Simulation summary

Formula	System	Method	Remark	E_a relative to separately adsorbed reactants [eV]
elementary step C2H5* + O* → CH3CH* + OH* on Rh(100)	-	optB88-vdW//rev-vdW-DF2	the same calculation in rev-vdW-DF2 missed its lab check	0.89
elementary step OCHCH2CO* + O* → OCCH2CO* + OH* on Ir(100)	-	RPBE//rev-vdW-DF2	-	0.79
reaction Mo((CH3)3CN)2(N(CH3)2)2* + H* → Mo((CH3)3CN)2(N(CH3)2)* + HN(CH3)2* on Mo(321) precovered with 7.8 H per nm²	1.67 nm² cell	rev-vdW-DF2	this method missed its lab check on clean surfaces' barriers; the barrier may be too low, as DFT didn't follow the whole path; DFT didn't follow the whole path	1.40
reaction Ru(chd)(CO)3* + O* → Ru(CO)3* + cyclo[CH(O)CH2CH2CHCHCH]* on Ru(10-15) precovered with 5.9 O per nm²	1.69 nm² cell, chd: 1,3-cyclohexadiene	optB88-vdW//rev-vdW-DF2	the same calculation in rev-vdW-DF2 missed its lab check on clean surfaces' barriers; a ligand is bound by another atom than usual; the layer rearranges into a higher form than its reference, and a lower one may exist; an adsorbed state may be short-lived; the barrier may be far too high, as the path may not begin at the reactant's lowest pose; the search may have missed a lower arrangement of the layer; only an estimate, as no saddle converged	2.06
the reaction TiBr4* + SiH3* → TiBr3* + SiH3Br* on Si/Ti-terminated C54-TiSi2(131) (axes a < b < c)	-	RPBE//rev-vdW-DF2	a lower path, on which other bonds change too, may exist	0.96